| crystal | system | theory | remark | shortest bond from adsorbate Hf to surface W [angstrom] |
|---|---|---|---|---|
| Hf(C5H5)(NMe2)3 on clean tungsten (110) | molecular adsorption, coverage 0.88 nm⁻² | rev-vdW-DF2 | partly dissociated, with a bond stretched by over 18% | 3.03 |